Relaxed structures from a DFT study of interstitial O near the interface of amorphous HfO2 on amorphous InGaZn4O7

They can include metastable forms and reference structures, such as a clean host or a free molecule. Learned potentials proposed many of the starting structures, and made any amorphous part.

A periodic cell (Ga22Hf80In22O315Zn88, charge -1, net moment 1 μB), relaxed in HSE06:
527
Lattice="11 11 0 -11 11 0 0 0 26.5684" pbc="T T T"
O -6.613 8.597 0.076
O 4.343 8.555 0.136
O -0.049 7.084 0.52
O -0.086 18.113 0.513
O 2.926 6.419 0.619
O 2.915 17.473 0.669
O -1.303 20.494 0.84
In 1.487 2.472 0.851
O 6.73 8.928 0.931
O -4.258 8.955 0.937
O -1.296 9.46 0.891
In 1.448 13.486 0.858
Zn 0.146 10.759 1.048
Zn 0.135 21.776 1.049
Zn -3.675 7.097 1.115
Zn -3.657 18.077 1.082
O -4.846 5.537 1.336
O -4.836 16.527 1.315
O 1.193 4.434 1.424
Zn 2.836 8.316 1.446
Zn -8.134 8.372 1.421
O -9.125 9.98 1.402
Zn 5.9 12.729 1.417
Zn -5.096 12.776 1.434
O 1.263 15.456 1.448
O 1.822 9.903 1.52
O 5.117 10.928 1.531
O -5.841 10.964 1.506
In -3.024 10.479 1.584
In 7.959 10.455 1.584
O -0.134 1.558 2.019
Zn 4.415 6.013 1.96
O -0.145 12.556 2.026
Zn 4.41 17.038 1.977
Zn -0.853 18.9 2.149
Zn -0.828 7.888 2.178
Zn 3.278 11.023 2.173
Zn -7.677 11.058 2.153
O -3.18 12.404 2.293
O 7.826 12.382 2.302
Zn -5.483 9.148 2.526
Zn 5.505 9.108 2.527
O 2.613 12.842 2.47
O -8.37 12.855 2.478
O -5.584 14.2 2.619
O 5.409 14.18 2.576
O -2.118 4.089 2.688
Zn -4.095 4.34 2.707
O -2.108 15.102 2.689
Zn -4.087 15.362 2.709
Ga -1.702 2.33 2.769
O -2.571 7.218 2.775
Ga -1.704 13.341 2.771
O -2.576 18.221 2.771
O -6.796 7.809 2.872
O 4.194 7.773 2.882
Zn 1.458 5.146 3.161
Zn 1.478 16.161 3.188
O 3.437 5.388 3.58
O 0.113 6.497 3.641
O -3.965 9.944 3.588
O 7.022 9.922 3.579
O 3.459 16.4 3.597
O 0.115 17.492 3.647
Zn 0.982 1.833 3.719
Zn 0.98 12.831 3.726
In -7.26 14.199 3.744
In 3.74 14.189 3.718
O -0.757 9.158 3.924
O -0.748 20.161 3.896
O -7.026 10.577 4.01
O 3.958 10.571 4.029
In -1.966 5.682 4.115
In -1.956 16.691 4.12
O 1.717 3.521 4.409
Zn -2.79 8.662 4.426
Zn 8.21 8.663 4.434
Zn -5.232 11.206 4.433
Zn 5.758 11.193 4.412
O 1.73 14.518 4.414
O -1.036 1.864 4.503
O -1.043 12.87 4.507
O -3.918 4.867 4.621
Ga 3.582 7.001 4.625
O 2.174 8.343 4.593
O -3.905 15.868 4.631
Ga 3.59 18.021 4.62
O 2.177 19.356 4.573
Zn -0.869 10.931 4.733
Zn 10.138 10.926 4.727
Ga 0.391 7.939 4.77
Ga 0.395 18.943 4.758
O 5.012 13.065 5.039
O -9.732 11.294 5.091
O 1.257 11.289 5.105
O -5.988 13.07 5.06
Ga -8.269 10.025 5.177
Ga 2.719 10.014 5.191
Zn -4.628 14.356 5.509
Zn 6.368 14.35 5.495
O -2.72 7.179 5.656
O -5.959 7.383 5.694
O 5.037 7.369 5.696
O -2.716 18.179 5.663
O -0.958 4.948 5.843
Zn 1.046 4.679 5.886
Zn 1.05 15.677 5.886
O -0.952 15.952 5.855
Zn -1.429 3.048 6.101
Zn -4.483 6.143 6.077
O -2.115 10.411 6.116
O 8.884 10.397 6.1
Zn -1.434 14.054 6.106
Zn -4.478 17.141 6.085
O 2.393 6.08 6.204
O 2.388 17.089 6.202
O -5.009 10.839 6.415
O 5.988 10.829 6.397
Ga 1.191 1.343 6.646
O 0.086 7.934 6.577
O 0.089 18.935 6.565
Ga 1.184 12.337 6.658
O -3.231 13.411 6.747
O 7.767 13.405 6.724
Zn -5.695 8.945 6.835
Zn 5.305 8.939 6.824
Zn -6.319 12.323 6.803
Zn 4.674 12.311 6.779
O 0.481 2.997 6.913
O -7.729 9.485 6.891
O 3.271 9.478 6.904
Ga 7.669 11.492 6.932
O 0.479 13.993 6.915
O -5.639 15.502 6.9
O 5.35 15.501 6.881
Ga -3.327 11.498 6.956
In -1.543 6.567 7.307
In -1.534 17.569 7.319
Zn -0.819 9.574 7.364
O -8.144 12.106 7.384
O 2.854 12.1 7.388
Zn -0.809 20.573 7.362
Zn 3.714 5.327 7.468
Zn 2.002 7.688 7.548
Zn 3.711 16.334 7.459
Zn 2.005 18.696 7.54
O 0.086 0.319 7.698
O 0.084 11.317 7.721
O -3.378 5.543 7.969
O -3.364 16.535 7.989
O -4.727 8.337 8.422
O 6.278 8.331 8.415
In 6.559 14.686 8.425
Ga -8.323 10.468 8.494
Ga 2.681 10.464 8.502
O -5.771 13.04 8.546
O 5.226 13.031 8.519
In -4.431 14.685 8.455
Zn 0.646 3.897 8.716
O -0.291 5.602 8.689
O -1.638 8.404 8.735
O 7.676 11.258 8.74
Zn 0.651 14.899 8.708
O -0.312 16.581 8.722
O -1.632 19.393 8.721
O 3.483 6.9 8.766
O -3.316 11.258 8.763
O 3.484 17.902 8.758
O 1.44 20.125 8.845
O 2.61 4.172 8.906
O 1.444 9.123 8.854
O 2.613 15.162 8.9
Zn -7.682 13.387 9.248
Zn 3.327 13.376 9.228
Ga 0.259 0.947 9.434
Ga 0.265 11.946 9.453
In -4.241 6.5 9.604
O -6.803 10.258 9.631
O 4.198 10.251 9.639
Zn -5.237 11.52 9.611
Zn 5.757 11.527 9.61
In -4.226 17.497 9.615
Zn -6.427 8.316 9.694
Zn 4.58 8.311 9.674
O -0.311 2.611 9.807
In -3.314 9.353 9.846
In 7.691 9.357 9.816
O -8.938 11.819 9.808
O 2.069 11.817 9.821
O -0.294 13.617 9.822
O 5.361 15.947 10.04
O -5.63 15.95 10.048
In -0.117 8.965 10.258
O 10.11 10.906 10.35
In -0.111 19.96 10.269
In 3.317 5.571 10.418
Ga -0.684 5.963 10.421
O -0.879 10.917 10.393
Zn 8.267 12.38 10.404
O 7.362 14.149 10.361
O -3.631 14.151 10.42
In 3.304 16.572 10.408
Zn -2.734 12.379 10.451
Ga -0.694 16.941 10.457
O -2.524 6.131 10.836
O -4.763 8.04 10.923
O 6.234 8.039 10.917
O -2.533 17.128 10.881
O 0.539 7.179 11.036
O 0.53 18.168 11.042
O -4.069 11.028 11.116
O 6.932 11.016 11.101
O 4.071 13.135 11.08
O -6.969 13.174 11.101
Zn -5.439 14.4 11.395
Zn 5.585 14.392 11.367
Zn -2.494 4.262 11.547
O -2.008 8.885 11.492
O -2.028 19.896 11.463
O -0.482 4.598 11.641
O -7.239 7.331 11.575
O 3.764 7.339 11.594
In 3.381 11.039 11.569
In -7.632 11.059 11.558
Zn -2.549 15.296 11.647
O -0.515 15.595 11.723
Zn -0.229 2.652 11.79
Zn -0.238 13.657 11.781
O -9.379 9.944 11.951
O 1.625 9.95 11.978
O 2.454 4.762 12.14
Zn 2.052 8.085 12.094
O 2.443 15.732 12.122
Zn 2.056 19.084 12.104
Zn 9.425 10.692 12.212
O 9.058 12.667 12.248
Zn -1.542 10.644 12.259
O -1.904 12.628 12.31
Zn 2.738 13.747 12.395
Zn 2.694 2.731 12.469
Zn -2.65 7.378 12.527
Zn -2.645 18.426 12.547
Ga -5.805 8.008 12.6
Ga 5.213 8.025 12.576
O -6.21 9.814 12.585
O 4.802 9.82 12.617
O 0.999 1.937 13.03
Zn 0.668 5.496 13.004
Zn -4.57 10.84 12.983
Zn 6.472 10.804 12.982
O 1.036 12.91 12.988
Zn 0.525 16.562 13.102
O -5.796 15.048 13.216
O 5.198 15.015 13.2
O -4.42 7.019 13.39
O 6.571 7.079 13.442
O -2.747 4.125 13.454
O -7.232 11.947 13.495
O 3.718 11.946 13.517
O -2.771 15.141 13.565
O 1.476 7.211 13.702
Zn -9.948 10.918 13.693
Zn 1.061 10.894 13.728
Zn 3.538 16.007 13.739
O 1.495 18.179 13.696
Zn 3.528 4.991 13.796
O -4.428 12.647 13.844
O 6.54 12.636 13.783
O -0.792 20.999 13.783
Zn -4.404 5.099 13.898
O -1.46 6.656 13.932
O -0.766 9.967 13.88
Ga -2.702 13.314 13.887
Ga 8.264 13.308 13.874
O -1.363 17.727 13.889
Zn -4.444 16.123 14.014
O -3.755 9.58 14.283
O 2.955 3.192 14.433
Zn -0.236 8.088 14.358
O 7.277 9.64 14.365
O 2.972 14.19 14.417
Zn -0.15 19.199 14.419
O 0.033 4.383 14.514
Zn -6.93 10.214 14.534
O -6.432 8.137 14.607
Zn 4.066 10.259 14.608
O 4.54 8.24 14.704
Hf -6.197 13.246 14.719
Hf 4.828 13.227 14.695
O -0.036 15.33 14.666
O -8.777 9.626 14.884
O 2.152 9.745 14.957
Hf 1.132 13.724 14.992
O 9.323 12.397 15.056
Hf 1.075 2.763 15.188
O -1.632 12.563 15.18
Hf -1.656 5.16 15.339
Hf 2.56 7.732 15.408
Hf -2.186 10.266 15.409
Hf 8.928 10.331 15.427
Hf -1.632 16.369 15.417
Hf 2.546 18.635 15.436
O 3.177 5.82 15.487
Hf -4.431 7.846 15.482
Hf 6.606 7.928 15.528
O -9.858 11.825 15.493
O 3.193 16.721 15.476
O -3.672 5.895 15.585
O 0.989 11.903 15.639
O -3.653 16.965 15.627
O -2.909 3.61 15.954
O -6.223 11.715 16.056
O 4.748 11.718 16.073
O -5.804 14.822 16.058
O 5.123 14.767 16.08
O -0.249 20.576 16.143
O 0.642 7.632 16.159
O -2.497 8.316 16.163
O -2.712 14.822 16.227
O 0.721 18.317 16.186
O -2.443 19.353 16.2
O -0.615 9.834 16.543
O -3.378 11.45 16.546
O 7.406 11.62 16.498
O -0.306 2.962 16.833
O 2.118 3.41 16.827
O 1.834 14.357 16.815
O -5.108 9.123 16.943
Hf 1.361 10.345 16.933
Hf -9.481 10.368 16.855
O -5.573 6.599 16.968
O 5.412 6.57 17.015
O 5.918 9.149 17.02
Hf 8.909 13.073 17.144
Hf 3.561 4.741 17.196
Hf -4.397 4.774 17.24
O -8.072 8.79 17.179
O 2.893 8.795 17.197
Hf -2.192 13.097 17.182
Hf 3.4 15.648 17.19
O -1.295 5.822 17.255
O -1.242 17.015 17.289
O 9.209 10.97 17.383
Hf -4.319 15.745 17.37
Hf -0.807 7.911 17.525
Hf -0.742 19.027 17.473
Hf -5.094 11.08 17.633
Hf 5.813 11.128 17.71
Hf -6.466 7.963 18.145
Hf 4.519 7.966 18.146
O 2.016 11.773 18.117
O -9.15 11.89 18.069
O -0.751 14.496 18.105
O -0.789 11.994 18.215
O -3.682 13.861 18.303
O -3.167 3.453 18.363
O 3.071 6.327 18.417
O 3.055 17.277 18.357
Hf 0.959 2.559 18.497
Hf 0.934 13.355 18.519
O 4.964 15.268 18.495
O 0.387 20.545 18.523
O 0.338 9.473 18.639
O -5.966 15.299 18.562
O -3.486 6.061 18.811
O -3.359 16.852 18.824
O -0.979 1.736 18.933
O -2.183 8.648 18.942
O -6.247 9.919 18.908
O 4.711 9.915 18.966
O -3.482 11.256 19.004
O -2.121 19.677 18.971
O 7.424 11.508 19.115
O 2.507 3.871 19.18
O -5.853 12.509 19.211
O 5.094 12.544 19.227
O 2.356 14.86 19.188
Hf -1.493 16.093 19.232
Hf -1.911 4.888 19.288
O 0.445 7.052 19.314
O 0.399 18.018 19.318
Hf -1.601 10.603 19.531
Hf 9.294 10.745 19.543
O 0.025 4.351 19.823
O -5.41 7.52 19.85
O 5.63 7.486 19.813
Hf 1.802 5.693 20.015
Hf -6.751 14.232 20.104
Hf 4.205 14.259 20.087
Hf 1.852 16.743 20.105
Hf -3.34 7.645 20.243
Hf 7.687 7.707 20.258
Hf -3.77 12.972 20.275
Hf 1.056 19.837 20.299
Hf 1.06 8.781 20.374
O -2.366 14.648 20.412
O 0.959 1.988 20.544
O -8.544 10.325 20.526
Hf -6.575 10.965 20.545
O 0.625 13.042 20.514
O 2.383 10.35 20.583
Hf 4.315 10.967 20.571
O -2.425 3.6 20.746
Hf 7.188 12.952 20.651
O -0.035 15.745 20.692
O 2.71 18.599 20.728
O 2.665 7.577 20.846
O -1.989 12.141 20.788
O -1.983 6.299 20.906
O -1.996 17.432 20.945
O -0.133 10.365 21.04
O -0.132 21.361 20.99
O 8.956 12.062 21.138
O -5.052 14.388 21.134
O 5.867 14.488 21.145
O 3.585 5.044 21.192
O 8.292 9.552 21.248
O 3.329 12.697 21.176
O 3.544 16.012 21.209
O -2.626 9.508 21.306
O -7.504 12.642 21.282
Hf -0.747 2.638 21.376
O -4.768 11.494 21.41
O 6.064 11.476 21.515
Hf 4.699 7.304 21.634
Hf -1.002 13.741 21.585
Hf -6.331 7.392 21.684
Hf 1.565 11.761 21.829
O -6.246 9.447 21.895
O 4.659 9.392 21.884
Hf -9.283 11.694 21.874
O -0.066 7.979 22.029
O -0.023 19.052 22.038
O -4.264 7.937 22.145
O 1.217 5.818 22.197
O 6.697 7.969 22.151
O 1.382 16.94 22.339
Hf -0.781 16.93 22.496
O 5.807 5.845 22.619
O -5.312 5.898 22.68
Hf -0.964 6.048 22.681
Hf -4.336 9.998 22.658
O -3.097 13.499 22.695
Hf -1.065 9.806 22.818
Hf 9.804 9.898 22.753
Hf 6.503 9.974 22.774
O 7.411 13.337 22.798
O -0.084 1.168 22.874
O -0.754 4.001 22.916
O -0.175 12.163 22.94
O 1.712 3.228 22.953
O 1.508 9.701 22.978
O -9.217 9.755 23.023
O 1.712 14.197 22.957
Hf -4.448 15.026 22.989
Hf 2.922 4.667 23.094
Hf 6.434 15.065 23.083
Hf 2.895 15.655 23.139
O -0.69 14.963 23.182
O 3.586 7.125 23.328
Hf 1.599 7.652 23.315
O 3.56 18.296 23.397
Hf 1.544 18.767 23.413
O -2.813 5.424 23.529
O -2.722 16.444 23.469
O -2.684 10.782 23.607
O 8.206 10.798 23.629
O -6.409 14.499 23.63
O -2.048 8.025 23.672
O 4.55 14.472 23.689
O -2.162 19.217 23.71
O 2.368 11.93 23.768
O -8.642 12.02 23.854
Hf -3.949 7.08 24.114
Hf -3.899 18.042 24.067
O -5.258 11.637 24.249
O 5.65 11.493 24.297
O -0.037 17.731 24.442
Hf 0.552 2.418 24.464
O 0.029 6.733 24.478
O 5.987 8.817 24.519
O -4.856 8.919 24.484
Hf 0.509 13.45 24.508
Hf -3.229 12.45 24.64
O -0.211 20.661 24.626
Hf 7.671 12.451 24.68
Zn -1.883 4.033 24.8
O 2.435 5.639 24.818
O -0.28 9.673 24.771
Hf 4.012 12.832 24.887
Hf -6.928 12.892 24.862
Zn -1.881 15.115 24.879
O 2.458 16.61 24.883
O -1.486 2.058 24.958
Hf -9.143 10.412 25.03
Hf 1.793 10.388 24.969
O -3.84 14.512 24.978
O 2.186 8.383 25.145
O -1.459 13.092 25.122
O 7.163 14.541 25.05
O 5.595 6.077 25.241
O -5.423 6.095 25.271
O 2.098 19.375 25.287
Hf 3.894 7.108 25.45
Hf 3.861 18.114 25.478
O 2.374 2.913 25.612
O -0.056 4.11 25.59
Hf -1.136 8.076 25.65
O 2.353 13.856 25.6
Hf -1.147 19.11 25.575
O -0.035 15.109 25.72
O -7.318 11.018 25.755
O 3.591 10.987 25.801
O -2.843 7.074 25.908
O -2.815 18.033 25.881
O 0.787 0.87 26.035
O 0.795 11.846 26.047
Hf 5.494 10.133 26.096
Hf -5.434 10.175 26.06
Hf 1.07 5.591 26.348
O -3.705 11.357 26.321
Zn -5.104 15.378 26.261
Zn 5.886 15.366 26.318
O 7.21 11.359 26.364
O -5.933 13.606 26.415
O 5.072 13.563 26.388
Hf 1.062 16.636 26.393
